formula, space group, case, functional, remark, result
AlN (aluminium nitride), -, "oxygen-germanium pair (ON–GeAl), in its lowest form at each charge", DFT-HSE06, the pair may not be bound; its two charges lie on unlike sites or axes; not checked against measurements, "(+2/0) charge transition level above the VBM at -1.5% hydrostatic volume change 3.118 eV; (+2/0) charge transition level above the VBM at +1.5% hydrostatic volume change 3.029 eV; ε(+2/0) − E_VBM at -2% biaxial (001) strain 3.331 eV; ε(+2/0) − E_VBM at +2% biaxial (001) strain 2.770 eV; thermodynamic transition level (+2/0) relative to the valence band maximum, uniaxial stress along [100] giving -1% strain, energetically preferred orientation 3.098 eV; thermodynamic transition level (+2/0) relative to the valence band maximum, uniaxial stress along [100] giving +1% strain, energetically preferred orientation 3.004 eV"
HfZrO4 (hafnium zirconate), Pc, "fluorine-carbon pair (FO–CO), an ordered alloy, in its lowest form at each charge", DFT-HSE06, its two charges lie on unlike sites or axes; not checked against measurements, "(+1/-1) charge transition level above the VBM at -1.5% hydrostatic volume change 2.901 eV; (+1/-1) charge transition level above the VBM at +1.5% hydrostatic volume change 2.908 eV; ε(+1/-1) − E_VBM at -2% biaxial (001) strain 2.923 eV; ε(+1/-1) − E_VBM at +2% biaxial (001) strain 2.918 eV; CTL (+1/-1) referenced to the valence band edge at -1% strain, uniaxial loading along [100] 2.907 eV; CTL (+1/-1) referenced to the valence band edge at +1% strain, uniaxial loading along [100] 2.897 eV"
α-Al2O3, R-3c, "Co on Al's site, in its lowest form at each charge", DFT-HSE06, the supercell may bias an open shell's anisotropy; not checked against measurements, "(+1/0) charge transition level above the VBM at -1.5% hydrostatic volume change 1.122 eV; (+1/0) charge transition level above the VBM at +1.5% hydrostatic volume change 1.125 eV; ε(+1/0) − E_VBM at -2% biaxial (001) strain 1.054 eV; ε(+1/0) − E_VBM at +2% biaxial (001) strain 0.978 eV; CTL (+1/0) referenced to the valence band edge at -1% strain, uniaxial loading along [100] 1.111 eV; CTL (+1/0) referenced to the valence band edge at +1% strain, uniaxial loading along [100] 1.099 eV"
monoclinic ZrO2, P21/c, "Os on Zr's site, in its lowest form at each charge", DFT-HSE06, the supercell may bias an open shell's anisotropy; not checked against measurements, "(0/-1) charge transition level above the VBM at -1.5% hydrostatic volume change 3.587 eV; (0/-1) charge transition level above the VBM at +1.5% hydrostatic volume change 3.544 eV; ε(0/-1) − E_VBM at -2% biaxial (001) strain 3.761 eV; ε(0/-1) − E_VBM at +2% biaxial (001) strain 3.417 eV; CTL (0/-1) referenced to the valence band edge at -1% strain, uniaxial loading along [100] 3.606 eV; CTL (0/-1) referenced to the valence band edge at +1% strain, uniaxial loading along [100] 3.505 eV"
4H-carborundum, P6_3mc, "tantalum at an interstitial site (Ta_i), in its lowest form at each charge", DFT-HSE06, not checked against measurements, "(+2/+1) charge transition level above the VBM at -1.5% hydrostatic volume change 1.627 eV; (+2/+1) charge transition level above the VBM at +1.5% hydrostatic volume change 1.616 eV; ε(+2/+1) − E_VBM at -2% biaxial (001) strain 1.591 eV; thermodynamic transition level (+2/+1) relative to the valence band maximum, uniaxial stress along [100] giving -1% strain, energetically preferred orientation 1.566 eV; thermodynamic transition level (+2/+1) relative to the valence band maximum, uniaxial stress along [100] giving +1% strain, energetically preferred orientation 1.573 eV"
zinc-blende SiGe, F-43m, "interstitial Si, an ordered alloy, in its lowest form at each charge", DFT-HSE06, not checked against measurements, "(+2/0) charge transition level above the VBM at -1.5% hydrostatic volume change 0.375 eV; (+2/0) charge transition level above the VBM at +1.5% hydrostatic volume change 0.386 eV; (+2/0) transition level above the valence band maximum under -2% biaxial (001) in-plane strain, for the lowest-energy orientation 0.255 eV; (+2/0) transition level above the valence band maximum under +2% biaxial (001) in-plane strain, for the lowest-energy orientation 0.187 eV; thermodynamic transition level (+2/0) relative to the valence band maximum, uniaxial stress along [110] giving -1% strain, energetically preferred orientation 0.288 eV; thermodynamic transition level (+2/0) relative to the valence band maximum, uniaxial stress along [110] giving +1% strain, energetically preferred orientation 0.310 eV"
beta-Si3N4, P63/m, "As on Si's site, in its lowest form at each charge", DFT-HSE06, not checked against measurements, "(+1/-1) charge transition level above the VBM at -1.5% hydrostatic volume change 3.163 eV; (+1/-1) charge transition level above the VBM at +1.5% hydrostatic volume change 3.099 eV; ε(+1/-1) − E_VBM at -2% biaxial (001) strain 3.265 eV; ε(+1/-1) − E_VBM at +2% biaxial (001) strain 2.948 eV; thermodynamic transition level (+1/-1) relative to the valence band maximum, uniaxial stress along [100] giving -1% strain, energetically preferred orientation 3.115 eV; thermodynamic transition level (+1/-1) relative to the valence band maximum, uniaxial stress along [100] giving +1% strain, energetically preferred orientation 3.075 eV"
baddeleyite-type hafnium dioxide, -, "vacancy-silicon pair (VO–SiHf), in its lowest form at each charge", DFT-HSE06, the supercell may bias an open shell's anisotropy; not checked against measurements, "(0/-1) charge transition level above the VBM at -1.5% hydrostatic volume change 4.551 eV; (0/-1) charge transition level above the VBM at +1.5% hydrostatic volume change 4.515 eV; ε(0/-1) − E_VBM at -2% biaxial (001) strain 4.736 eV; ε(0/-1) − E_VBM at +2% biaxial (001) strain 4.435 eV; CTL (0/-1) referenced to the valence band edge at -1% strain, uniaxial loading along [100] 4.621 eV; CTL (0/-1) referenced to the valence band edge at +1% strain, uniaxial loading along [100] 4.422 eV"
rutile stannic oxide, P4_2/mnm, "silicon-for-tin substitution (SiSn), in its lowest form at each charge", DFT-HSE06, the supercell may bias an open shell's anisotropy; not checked against measurements, "(+1/0) charge transition level above the VBM at -1.5% hydrostatic volume change 0.434 eV; (+1/0) charge transition level above the VBM at +1.5% hydrostatic volume change 0.526 eV; ε(+1/0) − E_VBM at -2% biaxial (001) strain 0.418 eV; ε(+1/0) − E_VBM at +2% biaxial (001) strain 0.604 eV; CTL (+1/0) referenced to the valence band edge at -1% strain, uniaxial loading along [100] 0.473 eV; CTL (+1/0) referenced to the valence band edge at +1% strain, uniaxial loading along [100] 0.489 eV"
InGaZnO4, P2/m, "W on In's site next to a vacancy of Ga, with its cations ordered, in its lowest form at each charge", DFT-HSE06, the supercell may bias an open shell's anisotropy; not checked against measurements, "(+2/+1) charge transition level above the VBM at -1.5% hydrostatic volume change 0.654 eV; ε(+2/+1) − E_VBM at +2% biaxial (001) strain 0.543 eV; CTL (+2/+1) referenced to the valence band edge at -1% strain, uniaxial loading along [100] 0.714 eV; CTL (+2/+1) referenced to the valence band edge at +1% strain, uniaxial loading along [100] 0.674 eV"
rutile germanium oxide, P4_2/mnm, "fluorine-arsenic pair (FO–AsGe), in its lowest form at each charge", DFT-HSE06, the pair may not be bound; its two charges lie on unlike sites or axes; not checked against measurements, "(+2/0) charge transition level above the VBM at -1.5% hydrostatic volume change 2.857 eV; (+2/0) charge transition level above the VBM at +1.5% hydrostatic volume change 2.672 eV; ε(+2/0) − E_VBM at -2% biaxial (001) strain 2.901 eV; ε(+2/0) − E_VBM at +2% biaxial (001) strain 2.711 eV; CTL (+2/0) referenced to the valence band edge at -1% strain, uniaxial loading along [100] 2.782 eV; CTL (+2/0) referenced to the valence band edge at +1% strain, uniaxial loading along [100] 2.754 eV"
GaAs (gallium(III) arsenide), -, "hydrogen at an interstitial site (H_i), in its lowest form at each charge", DFT-HSE06, -, "(+1/-1) charge transition level above the VBM at -1.5% hydrostatic volume change 0.892 eV; (+1/-1) charge transition level above the VBM at +1.5% hydrostatic volume change 0.959 eV; (+1/-1) transition level above the valence band maximum under -2% biaxial (001) in-plane strain, for the lowest-energy orientation 0.798 eV; (+1/-1) transition level above the valence band maximum under +2% biaxial (001) in-plane strain, for the lowest-energy orientation 0.843 eV; thermodynamic transition level (+1/-1) relative to the valence band maximum, uniaxial stress along [110] giving -1% strain, energetically preferred orientation 0.859 eV; thermodynamic transition level (+1/-1) relative to the valence band maximum, uniaxial stress along [110] giving +1% strain, energetically preferred orientation 0.912 eV"
α-quartz silicon dioxide, P3_221, "zinc-for-silicon substitution (ZnSi), in its lowest form at each charge", DFT-HSE06, the supercell may bias an open shell's anisotropy; not checked against measurements, "(-1/-2) charge transition level above the VBM at -1.5% hydrostatic volume change 3.204 eV; (-1/-2) charge transition level above the VBM at +1.5% hydrostatic volume change 3.198 eV; ε(-1/-2) − E_VBM at -2% biaxial (001) strain 3.225 eV; thermodynamic transition level (-1/-2) relative to the valence band maximum, uniaxial stress along [100] giving -1% strain, energetically preferred orientation 3.201 eV; thermodynamic transition level (-1/-2) relative to the valence band maximum, uniaxial stress along [100] giving +1% strain, energetically preferred orientation 3.179 eV"
Si (elemental silicon), -, "nitrogen–vacancy pair (VSi–NSi), in its lowest form at each charge", DFT-HSE06, -, "(+1/0) charge transition level above the VBM at -1.5% hydrostatic volume change 0.145 eV; (+1/0) charge transition level above the VBM at +1.5% hydrostatic volume change 0.246 eV; (+1/0) transition level above the valence band maximum under +2% biaxial (001) in-plane strain, for the lowest-energy orientation 0.044 eV; thermodynamic transition level (+1/0) relative to the valence band maximum, uniaxial stress along [110] giving +1% strain, energetically preferred orientation 0.167 eV"
hexagonal lanthanum(III) oxide, P-3m1, "copper-for-lanthanum substitution (CuLa), in its lowest form at each charge", DFT-HSE06, the supercell may bias an open shell's anisotropy; not checked against measurements, "(-1/-2) charge transition level above the VBM at -1.5% hydrostatic volume change 2.636 eV; (-1/-2) charge transition level above the VBM at +1.5% hydrostatic volume change 2.408 eV; ε(-1/-2) − E_VBM at +2% biaxial (001) strain 2.418 eV; thermodynamic transition level (-1/-2) relative to the valence band maximum, uniaxial stress along [100] giving -1% strain, energetically preferred orientation 2.501 eV; thermodynamic transition level (-1/-2) relative to the valence band maximum, uniaxial stress along [100] giving +1% strain, energetically preferred orientation 2.535 eV"
cubic yttrium(III) oxide, -, "hydrogen-fluorine pair (H_i–F_O), in its lowest form at each charge", DFT-HSE06, the pair may not be bound; not checked against measurements, "(+2/0) charge transition level above the VBM at -1.5% hydrostatic volume change 3.150 eV; (+2/0) charge transition level above the VBM at +1.5% hydrostatic volume change 3.164 eV; (+2/0) transition level above the valence band maximum under -2% biaxial (001) in-plane strain, for the lowest-energy orientation 3.154 eV; (+2/0) transition level above the valence band maximum under +2% biaxial (001) in-plane strain, for the lowest-energy orientation 3.138 eV; thermodynamic transition level (+2/0) relative to the valence band maximum, uniaxial stress along [110] giving -1% strain, energetically preferred orientation 3.159 eV; thermodynamic transition level (+2/0) relative to the valence band maximum, uniaxial stress along [110] giving +1% strain, energetically preferred orientation 3.154 eV"
wurtzite beryllia, P6_3mc, "oxygen divacancy (VO–VO), in its lowest form at each charge", DFT-HSE06, not checked against measurements, "(+2/+1) charge transition level above the VBM at -1.5% hydrostatic volume change 3.871 eV; (+2/+1) charge transition level above the VBM at +1.5% hydrostatic volume change 4.027 eV; ε(+2/+1) − E_VBM at -2% biaxial (001) strain 3.725 eV; ε(+2/+1) − E_VBM at +2% biaxial (001) strain 4.070 eV; thermodynamic transition level (+2/+1) relative to the valence band maximum, uniaxial stress along [100] giving -1% strain, energetically preferred orientation 3.914 eV; thermodynamic transition level (+2/+1) relative to the valence band maximum, uniaxial stress along [100] giving +1% strain, energetically preferred orientation 3.972 eV"
GaN (gallium(III) nitride), -, "silver-for-gallium substitution (AgGa), in its lowest form at each charge", DFT-HSE06, a doubtful electronic state; not checked against measurements, "(0/-1) charge transition level above the VBM at -1.5% hydrostatic volume change 1.297 eV; (0/-1) charge transition level above the VBM at +1.5% hydrostatic volume change 1.271 eV; ε(0/-1) − E_VBM at +2% biaxial (001) strain 1.119 eV; thermodynamic transition level (0/-1) relative to the valence band maximum, uniaxial stress along [100] giving +1% strain, energetically preferred orientation 1.275 eV"
bixbyite indium sesquioxide, -, "scandium-for-indium substitution (ScIn), in its lowest form at each charge", DFT-HSE06, the supercell may bias an open shell's anisotropy; not checked against measurements, "(+1/0) charge transition level above the VBM at -1.5% hydrostatic volume change 0.130 eV; (+1/0) charge transition level above the VBM at +1.5% hydrostatic volume change 0.196 eV; (+1/0) transition level above the valence band maximum under -2% biaxial (001) in-plane strain, for the lowest-energy orientation 0.197 eV; thermodynamic transition level (+1/0) relative to the valence band maximum, uniaxial stress along [110] giving -1% strain, energetically preferred orientation 0.179 eV; thermodynamic transition level (+1/0) relative to the valence band maximum, uniaxial stress along [110] giving +1% strain, energetically preferred orientation 0.177 eV"
MgO (magnesia), -, "phosphorus-for-oxygen substitution (PO), in its lowest form at each charge", DFT-HSE06, the supercell may bias an open shell's anisotropy; not checked against measurements, "(+1/0) charge transition level above the VBM at -1.5% hydrostatic volume change 2.196 eV; (+1/0) charge transition level above the VBM at +1.5% hydrostatic volume change 2.135 eV; (+1/0) transition level above the valence band maximum under -2% biaxial (001) in-plane strain, for the lowest-energy orientation 2.169 eV; (+1/0) transition level above the valence band maximum under +2% biaxial (001) in-plane strain, for the lowest-energy orientation 2.084 eV; thermodynamic transition level (+1/0) relative to the valence band maximum, uniaxial stress along [110] giving -1% strain, energetically preferred orientation 2.149 eV; thermodynamic transition level (+1/0) relative to the valence band maximum, uniaxial stress along [110] giving +1% strain, energetically preferred orientation 2.109 eV"
beta-gallia, C2/m, "sodium-for-gallium substitution (NaGa), in its lowest form at each charge", DFT-HSE06, the supercell may bias an open shell's anisotropy; not checked against measurements, "(0/-1) charge transition level above the VBM at -1.5% hydrostatic volume change 1.366 eV; (0/-1) charge transition level above the VBM at +1.5% hydrostatic volume change 1.343 eV; ε(0/-1) − E_VBM at +2% biaxial (001) strain 1.174 eV; CTL (0/-1) referenced to the valence band edge at +1% strain, uniaxial loading along [100] 1.283 eV"
GaP (gallium(III) phosphide), -, "gallium interstitial (Ga_i), in its lowest form at each charge", DFT-HSE06, not checked against measurements, "(+3/+2) charge transition level above the VBM at -1.5% hydrostatic volume change 0.226 eV; (+3/+2) charge transition level above the VBM at +1.5% hydrostatic volume change 0.262 eV; ε(+3/+2) − E_VBM at -2% biaxial (001) strain 0.135 eV; ε(+3/+2) − E_VBM at +2% biaxial (001) strain 0.135 eV; CTL (+3/+2) referenced to the valence band edge at -1% strain, uniaxial loading along [110] 0.176 eV; CTL (+3/+2) referenced to the valence band edge at +1% strain, uniaxial loading along [110] 0.216 eV"
HfSiO4, I41/amd, "Si on Hf's site, in its lowest form at each charge", DFT-HSE06, the supercell may bias an open shell's anisotropy; it may have changed its form; not checked against measurements, (0/-1) charge transition level above the VBM at -1.5% hydrostatic volume change 5.467 eV; ε(0/-1) − E_VBM at +2% biaxial (001) strain 4.390 eV